Ag4SnSe5, (001) film, about 8 Å thick, with Pb for the outermost Sn | DFT (PBEsol) | mean density of states in a window of roughly ±0.2 eV centred on EF 0.709 states/eV per atom
F11NaVZr2 (space group C2/m, #12), substitutional Cl on the F site (Cl_{F}) (site 4 of 5), on 1 of 22 sublattice sites | r2SCAN+rVV10 | net spin magnetic moment per cell 6 μ_B | largest single-site spin moment (m_max) 2.393 μ_B
FrScSe2 (space group P63/mmc) | DFT (PBEsol) | calculated band gap Eg 1.2 eV
Na2PtSe2 (space group Cmc21), (100) surface, 7.4 Å film | r2SCAN+rVV10 | E_vac − E_CBM 3.3 eV
Fe15Pd (space group Pm-3m, #221) | r2SCAN meta-GGA | cell parameter a 5.765 Å
Li2AgTlCl6 (space group R3) | HSE06 hybrid DFT | calculated widest DOS gap near the Fermi level EF 2.880 eV | calculated ε(lowest unoccupied) − ε(highest occupied) 2.583 eV
V2Pt3Zn (space group P4/mmm) | DFT (PBEsol) | lowest zone-centre optic mode frequency (negative when imaginary) 67.03 cm^-1
ordered BaSe0.5Te0.5 (space group Pmmn, #59), (010) surface, 6.8 Å thick film | HSE06 hybrid DFT | average nearest-neighbour interatomic distance 3.294 Å | separation of the film's two opposite outermost atomic planes 3.652 Å | minimum nearest-neighbour distance 3.204 Å
La12In3Al (space group P4/mmm), Y substituting for La (site 3 of 5), 1 in 24 | r2SCAN meta-GGA | cell parameter a 5.022 Å | lattice constant c 20.35 Å | avg. dopant–NN distance (12 neighbors) 3.562 Å | change in average atomic volume -0.483 %
FeLa2RuSi4 (space group Amm2, #38) | MACE-MPA-0 (machine-learned potential) | VRH shear modulus G 66.60 GPa | E_VRH 165.6 GPa | Poisson's ratio (Hill) 0.243 | longitudinal acoustic velocity (polycrystalline average) 5.693 km/s | S-wave velocity of the polycrystalline material 3.317 km/s | θD from elastic constants 412.3 K
AsGa6P3Sb2 (space group P3m1, #156) | r2SCANh | calculated widest DOS gap near the Fermi level EF 0.410 eV | calculated ε(lowest unoccupied) − ε(highest occupied) 0.410 eV
Co2PdPt3Si6 (space group Pmm2, #25) | HISS | mean density of states in a window of roughly ±0.4 eV centred on EF 0.153 states/eV per atom
BNi2Pd (space group Cmcm, #63) | vdW-DF-cx | mean density of states in a window of roughly ±0.4 eV centred on EF 0.732 states/eV per atom
CGe2Si2 (space group Imm2, #44) | HSEsol | mean density of states in a window of roughly ±0.4 eV centred on EF 0.046 states/eV per atom
Ca2Cu2Sn (space group C2/c, #15), (100) surface, 14.1 Å thick film | HISS | work function Φ 2.5 eV
AgCuGa (space group P-6m2, #187), substitutional Zn on the Ga site (Zn_{Ga}), on 1 of 12 sublattice sites | r2SCAN meta-GGA | cell parameter a 4.295 Å | lattice constant c 2.770 Å | avg. dopant–NN distance (11 neighbors) 2.713 Å | change in average atomic volume -0.621 %
InGaB2As4 (space group P1) | r2SCAN+rVV10 (remark: doubtful: it includes the strain energy of another functional's geometry) | ΔHf 0.0 eV atom⁻¹
RbAuZnS2 (space group C2/m), As substituting for S, 1 in 12 | r2SCAN meta-GGA | ΔE_sub 2.3 eV
CCrN3Ti3 (space group R3m, #160) | DFT (PBEsol) | bulk modulus 286 GPa
C4Sc2Ta3 (space group C2/m, #12), (001) surface, 13.7 Å thick film | optB88-vdW (remark: doubtful: it includes the strain energy of another functional's geometry) | surface energy 1.9 J/m²
BaLaNbO6Zn (space group P1, #1), substitutional F on the O site (F_{O}) (site 3 of 6), on 1 of 24 sublattice sites | HSE06 hybrid DFT (remark: doubtful: the cells may differ in a second way, such as a distortion that only some of them made, so their differences needn't come from the stated change) | cell parameter a 5.740 Å | lattice constant b 5.724 Å | lattice constant c 5.709 Å | avg. dopant–NN distance (2 neighbors) 2.201 Å | change in average atomic volume 0.938 %
C3N2H4I (space group C2/m, #12), freestanding sheet, 2L | HSE06+D3 | electron effective mass 4.92 m₀
LaN2 (space group C2/c, #15), (010) surface, 6.1 Å thick film | optPBE-vdW | work function Φ 2.6 eV
CuLaO3 (space group R-3c, #167) | PBEsol+SOC | mean density of states in a window of roughly ±0.4 eV centred on EF 0.271 states/eV per atom
β-N3U2 | HSE06 hybrid DFT | calculated band gap Eg 0.0 eV
CuNi4 (space group I4/m, #87) | HSE12s (remark: doubtful: the cells may be in different spin or electronic states, so their differences needn't come from the stated change) | mean density of states in a window of roughly ±0.2 eV centred on EF 0.254 states/eV per atom | spin polarisation in the vicinity of the Fermi level -22.09 % | largest single-site spin moment (m_max) 0.984 μ_B
Br2La (space group R3m, #160), freestanding sheet, 1 ML | rev-vdW-DF2 | work function Φ 4.2 eV
cinnabar-phase CdTe, substitutional Bi on the Cd site (Bi_{Cd}), on 1 of 12 sublattice sites | r2SCAN meta-GGA (remark: doubtful: the cell's symmetry or starting geometry may have kept it from a lower structure) | ΔE_sub 1.8 eV
Ni2GaGe2 (space group Pmmn), (010) surface, 8.2 Å film | r2SCAN meta-GGA | surface energy 0.8 J/m²
B6Fe2U (space group Immm, #71) | PBEsol+SOC (remark: doubtful) | mean density of states in a window of roughly ±0.4 eV centred on EF 0.788 states/eV per atom | largest single-site spin moment (m_max) 0.366 μ_B | largest magnitude of the atomic orbital moment μL 0.339 μ_B
Al3TiZr2 (space group P6_3/mmc, #194) | EAM (force field) | atomic volume 19 Å^3/atom
Cl6Cs2MnTl (space group Fm-3m, #225), neutral missing Cl atom (v_{Cl}), 40 atoms per supercell | PBEsol+DMFT | maximum dynamically screened moment of a d shell in the paramagnetic state 4.736 μ_B | largest instantaneous d-electron local moment 4.765 μ_B